r²SCAN run on Ti2Mo2Ru (I4/mmm), Zr substituting for Ti, 1 in 10 finished: density of states within about 0.4 eV of the Fermi level = 0.520 states/eV per atom
GGA-PBEsol run on MoSi2-type Au2Al (I4/mmm), Sn substituting for Al, 1 in 16 finished: density of states within about 0.4 eV of the Fermi level = 0.243 states/eV per atom
HISS run on AuPd14Zr (P4/mmm), v(Pd)^× defect (site 2 of 5), cell size N_atoms = 32 finished: density of states within about 0.4 eV of the Fermi level = 0.710 states/eV per atom
HSE run on Al6NiTi (C2) finished: density of states within about 0.4 eV of the Fermi level = 0.297 states/eV per atom
GGA-PBEsol run on ZrMnGa5 (P4/mmm) finished: density of states within about 0.4 eV of the Fermi level = 0.529 states/eV per atom, spin polarisation near the Fermi level = -29.58 %, largest spin moment on one atom = 1.071 μB
HSE12s run on AlIr3V2 (P4/mmm), In(Al) defect, substitution level 1/4 finished: density of states within about 0.4 eV of the Fermi level = 0.599 states/eV per atom
r²SCAN run on Mg2Y2Cu (C2/c) finished: density of states within about 0.4 eV of the Fermi level = 0.802 states/eV per atom
r²SCAN run on Co3Sc2Ge (P63/mmc) finished: density of states within about 0.4 eV of the Fermi level = 1.047 states/eV per atom
SCAN run on GeSi6C (Pmm2) finished: density of states within about 0.4 eV of the Fermi level = 0.056 states/eV per atom
WC run on AuCaBa2 (P4mm), Sr(Ba) defect (9-fold site), substitution level 1/16 finished: density of states within about 0.4 eV of the Fermi level = 0.923 states/eV per atom
r²SCAN run on Lu2FeS4 (Fd-3m), Br substituting for S, 1 in 16 (remark: doubtful: the run may have ended in a false, metastable or unconverged electronic or spin state) finished: density of states within about 0.4 eV of the Fermi level = 0.264 states/eV per atom, spin polarisation near the Fermi level = -96.40 %, largest spin moment on one atom = 3.397 μB
r²SCAN run on InAgZr2 (P4/mmm), v(Zr)^× defect, cell size N_atoms = 32 finished: density of states within about 0.4 eV of the Fermi level = 0.783 states/eV per atom
GGA-PBEsol run on SnSi5C3Ge3 (Pmm2), B(C) defect (site 1 of 3), substitution level 1/12 finished: density of states within about 0.4 eV of the Fermi level = 0.144 states/eV per atom
HSE run on CuY2Mg3 (R-3m) finished: density of states within about 0.4 eV of the Fermi level = 0.664 states/eV per atom
HSE run on PtMoHf2Si2 (Pmc21), Ge(Si) defect (site 1 of 2), substitution level 1/8 finished: density of states within about 0.4 eV of the Fermi level = 0.417 states/eV per atom
AM05 run on Sn3Au2Pd (R-3c), Ga(Sn) defect, doped with 8.33% gallium finished: density of states within about 0.4 eV of the Fermi level = 0.366 states/eV per atom